Formula	Symmetry	System	Theory	V/N [Å³/atom]
AuV₅	Cmmm, orthorhombic	-	vdW-DF3-opt1	13.6
MoCa₂O₅	C2, monoclinic	-	DFT (PBEsol)	14.8
BaNiSn3	I4mm	+2% biaxial strain in the (001) plane	hybrid DFT (HSE06)	26.0
AgAlSnS4	I-4	-	DFT (r2SCAN)	24.2
Cd4Zn3S5Te2	R3m	+0.5% biaxial strain in the (0001) plane	DFT (r2SCAN)	25.5
Al₅Ir₃	P2/m, monoclinic	-	HSE12s+SOC	15.6
SnCdPb₄S₆	P3̄m1, trigonal	-	N12	24.6
In₄Te₂SeS	R3m, rhombohedral	-	PET-MAD-S 1.6+D3(BJ) (machine-learned potential)	31.3
MgBaS₂	Pmmn, orthorhombic	-	hybrid DFT (HSE06)	25.4
Cd2GeSiAs3P	P1	-	PET-OMAD-S (machine-learned potential)	23.6
Ag₂La₂Ba₂SeS₅	Cm, monoclinic	-	DFT (PBEsol)	25.9
CuZnBa₄O₆	C2/m, monoclinic	-	PET-OMat-S (machine-learned potential)	18.0